Simulation summary

Calculations on a knocked-on germanium atom in cubic germanium (space group No. 227) (single 32.6 eV recoil event, 4 Ge nearest neighbours, 144-atom supercell at 0 K, initial velocity ~3° from [110] and 37° from the vector to one of those neighbours, aimed to miss the Ge atom 4.0 Å ahead by 0.2 Å) with r2SCAN molecular dynamics yield a time of maximum E$_{pot}$ of 197.8 fs, a PKA displacement magnitude Δr at maximum E$_{pot}$ of 5.70 Å and a closest approach between any two germanium atoms in the cell of 1.77 Å.
Calculations on a recoiling O atom in SiO2 (α-quartz structure, bonded to 2 Si, 180-atom cell at 0 K, kicked along [-0.37 -0.63 1 -0.83], 23° from pointing at a bonded neighbour, on a line that passes 0.6 Å from the Si atom 1.5 Å ahead, one trajectory after a recoil of 35.7 eV) with r2SCAN molecular dynamics yield a time of maximum E$_{pot}$ of 49.6 fs, a PKA displacement magnitude Δr at maximum E$_{pot}$ of 1.62 Å, a closest approach between any two oxygen atoms in the cell of 1.67 Å, a shortest O-Si interatomic distance in the supercell during the trajectory of 1.08 Å and a closest approach between any two silicon atoms in the cell of 2.51 Å.
Calculations on a knocked-on carbon atom in cubic carbon (space group No. 227) (single 61.6 eV recoil event, 4 C nearest neighbours, 184-atom supercell at 0 K, initial velocity ~3° from [110] and 37° from the vector to one of those neighbours, aimed to miss the C atom 2.5 Å ahead by 0.1 Å) with r2SCAN molecular dynamics yield a time of maximum E$_{pot}$ of 25.7 fs, a PKA displacement magnitude Δr at maximum E$_{pot}$ of 3.61 Å and a closest approach between any two carbon atoms in the cell of 0.95 Å.
With r2SCAN molecular dynamics, we obtain for a recoiling Al atom in Al2O3 (corundum structure, bonded to 6 O, 190-atom cell at 0 K, kicked about 3° off the line of one of its bonds, towards that neighbour, 3° from pointing at a bonded neighbour, 115° from the c axis, on a line that passes 0.1 Å from the O atom 1.9 Å ahead, one trajectory after a recoil of 39.1 eV) a time of maximum E$_{pot}$ of 34.2 fs, a PKA displacement magnitude Δr at maximum E$_{pot}$ of 0.81 Å, a closest approach between any two aluminum atoms in the cell of 2.15 Å, a shortest Al-O interatomic distance in the supercell during the trajectory of 1.14 Å and a closest approach between any two oxygen atoms in the cell of 1.32 Å.